Simulation summary

At the PBEsol on r2SCAN geometries level, lithium interstitial in amorphous ZrB$_2$ (relaxed from the largest voids, site-averaged) (remark: the same calculation in r2SCAN missed its lab check; a learned potential made the glass; single hops understate the barrier to diffusion) shows a barrier of the easiest single hop of 1.88 eV and a solution energy at the easiest hop's saddle (against bulk Li) of 2.07 eV.
At the r2SCAN with semicore states level, a Zn atom (bonded to 4 O at 1.90 to 2.15 Å) in a-In–Ga–Zn–O with cation ratio In:Ga:Zn = 1:1:4 (defect-free, melt-quenched sample 6) (remark: such values missed their lab check; a learned potential made the glass) shows a quadrupole coupling C_Q of ⁶⁷Zn of -30.6 MHz.
According to PBE0-D3(BJ)//ωB97X-D3(BJ), the gas-phase dissociative electron attachment e⁻ + Ru(vtms)(CO)3 → Ru(CO)3⁻ + SiMe3(vinyl) (vtms: vinyltrimethylsilane) (remark: not checked against measurements) has a thermochemical threshold energy at 0 K of -0.07 eV.
At the DFT-HSE06 level, an O interstitial defect in monoclinic As$_2$Se$_3$ (remark: a lower state may be missing; the guest may have taken a host atom's site; this method missed its lab check) shows a transition level above valence band (+2/0) of 0.36 eV and a transition level below conduction band (+2/0) of 1.68 eV.
At the DFT-PBEsol level, monoclinic Hf$_{0.5}$Zr$_{0.5}$O$_2$ of space group P21/c doped with Al at a 3.12% cation-site fraction and H at a 1.56% anion-site fraction (zero external stress, random alloy modelled by one Zr$_{16}$Hf$_{15}$AlO$_{63}$H SQS) shows a mean static permittivity (at fixed strain) of 19.0, a lowest principal static permittivity (at fixed strain) of 15.6, a middle principal static permittivity (at fixed strain) of 19.8 and a highest principal static permittivity (at fixed strain) of 21.5.
According to CCSD(T)//PBE0-D3(BJ), the gas-phase reaction NiBr2 + SiH4 → NiHBr + SiH3Br (remark: not checked against measurements; the program warned about an electronic state) has a reaction enthalpy at 298 K of 80.8 kJ/mol.
According to HSE06-D3(BJ) on r2SCAN+rVV10 geometries, a lone Si atom on a substrate-free monolayer of hexagonal BN with one vacant B site (remark: barely checked against measurements) has a binding energy (at its deepest site, against the free atom, positive if bound) of 12.18 eV and an energy relative to an adatom on the pristine sheet (at its deepest site) of -11.40 eV.
At the r2SCAN+rVV10 level, one Cr adatom on freestanding perfect 1H-WSe$_2$ monolayer with the in-plane lattice expanded by 2% biaxially (TS for passing through the sheet) shows a distance from the sheet's mid-plane of 0.84 Å, a Bader charge of Cr of 0.72 e, a Hirshfeld moment of Cr of 1.79 μB, a net spin moment of 2 μB, a shortest Cr-Se distance of 2.29 Å and a shortest Cr-W distance of 2.34 Å.
According to DFT-r2SCAN, Si replacing Y paired with F replacing O in cubic Y$_2$O$_3$ (charge +2, C1 symmetry, local vibrational mode: the 4th highest of 4) (remark: its lab check passed, but had no case like this) has a harmonic wavenumber of 730 cm-1 and a harmonic wavenumber (³⁰Si in place of ²⁸Si at the defect's Si) of 727 cm-1.
At the DFT-r2SCAN level, Mn replacing Al in Al1 C1 Ta2 (#194) (remark: not checked against measurements) shows a solution energy (against bulk Mn and bulk Al) of 0.73 eV.
At the r2SCAN+rVV10 level, Hf/Pt(111) (single adatom) (remark: the program warned about an electronic state) shows a distance to the nearest Pt atom (at the easiest hop's saddle) of 2.40 Å, a height above the clean surface's outermost atom (at the easiest hop's saddle) of 1.78 Å, a Bader charge (at the easiest hop's saddle) of 1.65 e and a magnitude of its Hirshfeld spin moment (at the easiest hop's saddle) of 0.00 μB.
At the ωB97M-V/SMD//B3LYP-D4 level, TS1 (In(OH)$_2$(H$_2$O)-NHIn(OH)$_2$(H$_2$O) + H$_3$PO$_4$, In–N cleavage, InN cluster model, aq.) (3 further explicit waters, etchant at 1 mol/L, a path on which the metal first binds the new group; at this point: In-O forms) shows a In-O Wiberg bond order (forming bond) of 0.11.
At the B3LYP-D4/C-PCM level, the third transition state in the aqueous cleavage of the Si-Si bond of SiHF2-SiH3 (a cluster model of silicon) by water (helped by NH3) (3 further explicit waters, etchant at 1 mol/L, associative path; at this point: 2 H transfers) shows a Si-Si distance (bond to the leaving group) of 4.358 Å and a magnitude of the imaginary frequency of 1177 cm-1.
According to DFT-r2SCAN, Cr dissolved in Ru1 Si1 (#221) (chemical potentials bounded by the elemental phases or spontaneous vacancy formation, competing compounds not considered) (remark: not checked against measurements; this route is in doubt) has an equilibrium activation energy of diffusion as an interstitial, from its most stable site (Ru-rich) of 7.22 eV and an equilibrium activation energy of diffusion as an interstitial, from its most stable site (Si-rich) of 7.48 eV.
According to DFT-HSE06, Hf replacing Si paired with Al replacing Si in β-Si$_3$N$_4$ (#176) (charge 0, spin 1/2, about Cs symmetry, nucleus: Si with 4 N at 1.73 to 1.75 Å, 3.26 Å from the atom with the most spin, mean of 2 alike) (remark: the isotropic part lacks core polarization) has a principal ²⁹Si hyperfine value (smallest in size) of 3.49 MHz, a principal ²⁹Si hyperfine value (middle in size) of 4.88 MHz and a principal ²⁹Si hyperfine value (largest in size) of 5.04 MHz.
At the HSE06 on r2SCAN geometries level, an O atom (bonded to 2 Ga and 1 Zn; 3.64 Å from the defect) at interstitial H (charge +1; as a hydroxyl; nearest metals Ga at 2.4 Å, Zn at 2.5 Å, Zn at 2.6 Å, Ga at 2.8 Å and Ga at 3.1 Å) in amorphous oxide of Ga and Zn in the atomic ratio 2:1 (remark: such values missed their lab check; a learned potential made the glass) shows a quadrupole coupling C_Q of ¹⁷O of 5.86 MHz.
At the LC-ωPBE-D3(BJ)/SMD//B3LYP-D4 level, the aqueous cleavage of the Ti-O bond of Ti(OH)F2-OTi(OH)3 (a cluster model of TiO2) by H2O2 (keeping its O-O bond) (3 further explicit waters, etchant at 1 mol/L, a path on which the metal first binds the new group) (remark: this method missed its lab check; the change with temperature is unreliable; the metal has fewer neighbors than in many solids, so may react far more easily than its film; the metal may hold too few waters; ωB97M-V's barriers on metals are below measured ones; forms with a further bridge, which can be much lower, were left out) shows a log10 of the Eyring rate per bond in s⁻¹ (80 °C, 1 mol/L of etchant) of 7.4.
According to DFT-HSE06, a Mn interstitial defect in Al7 In1 N8 (#8) (alloy with an ordered atomic arrangement) (remark: a lower state may be missing; this method missed its lab check on levels) has a zero phonon line (electron capture at charge +3) of 4.22 eV, a relaxation energy (electron capture at charge +3) of 0.94 eV, a mean phonon energy (electron capture at charge +3) of 76 meV, a lower bound on the Huang Rhys factor (electron capture at charge +3) of 12.4, a classical barrier to nonradiative capture (electron capture at charge +3) of 2.89 eV and an emission peak if radiative (electron capture at charge +3) of 3.29 eV.
According to r2SCAN+rVV10, Se2 W1 (#194) (2H structure, (0001)[2$\bar{1}$$\bar{1}$0] shear strain applied, other strain components free to relax) has a volume change (at 1.4% shear strain) of 0.0 %, a volume change (at 3.5% shear strain) of 0.3 %, a volume change (at 5.2% shear strain) of 0.6 %, a volume change (at 6.1% shear strain) of 0.8 %, a volume change (at 7% shear strain) of 1.1 % and a volume change (at 7.9% shear strain) of 1.2 %.
At the DFT-HSE06 level, an As vacancy near the interface of Al2O3 on As-terminated GaAs(001) (9.4 Å into the GaAs from interface 1, the upper As-terminated (001) face of GaAs against Al2O3, at a site bonded to 4 Ga) (remark: one site in one model; this method missed its lab check) shows an effective correlation energy U (charge +2) of -0.40 eV, an effective correlation energy U (charge +1) of 1.04 eV and an effective correlation energy U (charge 0) of -0.10 eV.
At the LAK on r2SCAN geometries level, the 36 In atoms in amorphous In-Ga oxide (In:Ga = 1:1) (defect-free, quenched sample 8) (remark: such values missed their lab check, which had only other elements; a learned potential made the glass) shows a mean size of the quadrupole coupling C_Q of ¹¹⁵In (over all) of 226 MHz, a mean size of the quadrupole coupling C_Q of ¹¹⁵In (over the 17 bonded to 5 O) of 237 MHz and a mean size of the quadrupole coupling C_Q of ¹¹⁵In (over the 18 bonded to 6 O) of 220 MHz.
At the r2SCAN ΔSCF on r2SCAN+rVV10 geometries level, a surface W atom (bonded to 10 W, and to 2 Cl of the adsorbate; 0.1 Å above the adsorbate-free surface's top heavy atom) beside reacted PCl3 (split into P (on W) and 3 × Cl (on W)) on clean (110) surface of tungsten (adsorption density 0.88 nm⁻²) (remark: its lab check passed, but had no case like this; other products may be lower) shows a core-level W 4f7/2 binding energy (from the Fermi level, calibrated to one measured line) of 31.40 eV, a core-level W 4f7/2 binding-energy shift (relative to the substrate's own line) of 0.00 eV, an initial-state part of the W 4f7/2 shift (relative to the substrate's own line) of 0.24 eV and a final-state (screening) part of the W 4f7/2 shift (relative to the substrate's own line) of -0.24 eV.
At the TASK level, a vacancy on the Si site near the SiO$_2$-on-4H-SiC(11$\bar{2}$0) interface (interface 1, 3.8 Å deep in SiC (4H polytype), site with C coordination number 4) (remark: one site in one model; the defect moves or rebonds away from this site; the same calculation in HSE06 missed its lab check) shows a transition level above valence band of 4H-SiC (+2/+1) of 0.89 eV, a transition level above valence band of 4H-SiC (+1/0) of 1.81 eV and a transition level above valence band of 4H-SiC (0/-1) of 0.95 eV.
At the r2SCAN molecular dynamics level, one impact of a neutral 15 eV Ar atom on single-layer WS$_2$ (incident along the normal, aimed at a point 0.1 Å from the highest W atom, on a line that passes 1.77 Å from S at the top and 1.80 Å from S at the top, slab at 0 K) (remark: one trajectory, not a mean) shows a kinetic energy of the atoms that stay (at the run's end, after 525 fs) of 6.32 eV, a gain in potential energy (at the run's end, after 525 fs) of 2.14 eV and an energy carried off by the damping that stands for the surrounding solid (at the run's end, after 525 fs) of 1.26 eV.